Computed values

rhombohedral Ti3Au4C2 (0001) surface in R-3m, No. 166 by r²SCAN => WF 5.01 eV
cubic Ag3Ge5P6 (100) surface in I-43m, No. 217 by r²SCAN => WF 4.66 eV